First-principles data

PET-OMat-S+D3(BJ) (machine-learned potential) predicts that a 2D slab of Sn3S2Se4 (#146) (1-layer) has an energy of cleavage of 0.3 J/m².

PET-OMAD-S+D3(BJ) (machine-learned potential) predicts that a 2D slab of InSe (#160) (3-layer-thick film) has an energy of cleavage of 0.5 J/m².

rev-vdW-DF2 predicts that a 2D slab of BN (#42) (4-layer-thick film) has an energy of cleavage of 0.4 J/m².

PET-OMat-S+D3(BJ) (machine-learned potential) gives a 2D slab of ZnCdCl4 (#12) (2-layer-thick film) an energy of cleavage of 0.2 J/m².

PBE+D3(BJ) predicts that a 2D slab of Sn3PbO4 (#38) (1-layer) has an energy of cleavage of 0.5 J/m².

r2SCAN+rVV10 predicts that a 2D slab of MoSeTe (#8) (2-layer-thick film) has an energy of cleavage of 0.4 J/m².

LDA gives a sheet of C (R-3m) (3 layers) an energy of cleavage of 0.2 J/m².

MACE-MPA-0+D3(BJ) (machine-learned potential) predicts that a 2D slab of GaInSe2 (#164) (2-layer-thick film) has an energy of cleavage of 0.3 J/m².

rev-vdW-DF2 predicts that a 2D slab of MoW2S3Se3 (#8) (2-layer-thick film) has an energy of cleavage of 0.4 J/m².

optB88-vdW predicts that a 2D slab of HfSSe (#156) (3-layer-thick film) has an energy of cleavage of 0.4 J/m².

PBE+D3(BJ) predicts that a 2D slab of WSSe (#164) (4-layer-thick film) has an energy of cleavage of 0.6 J/m².

rVV10 gives a 2D slab of alpha-SnSe (#62) (2-layer-thick film) an energy of cleavage of 0.5 J/m².

PBE+D3(BJ) gives a 2D slab of BiSbTe3 (#160) (3-layer-thick film) an energy of cleavage of 0.5 J/m².

PET-MAD-S 1.6+D3(BJ) (machine-learned potential) gives a 2D slab of PtZrS2Se2 (#6) (1-layer) an energy of cleavage of 0.4 J/m².

r2SCAN+rVV10 predicts that a 2D slab of TiOBr (#59) (2-layer-thick film) (remark: doubtful) has an energy of cleavage of 0.2 J/m².

rev-vdW-DF2 gives a 2D slab of orthorhombic GeSe (2-layer-thick film) (remark: doubtful) an energy of cleavage of 0.5 J/m².

PBE+D3(BJ) predicts that a 2D slab of In4Te2SeS (#6) (1-layer) has an energy of cleavage of 0.3 J/m².

r2SCAN+D3(BJ) predicts that a 2D slab of YBr (#164) (3-layer-thick film) has an energy of cleavage of 0.2 J/m².

PET-OMat-S+D3(BJ) (machine-learned potential) gives a 2D slab of Bi2Te3 (#166) (1-layer) an energy of cleavage of 0.4 J/m².

LDA predicts that a sheet of Ni2SeTe (P4mm) (3 layers) has an energy of cleavage of 0.6 J/m².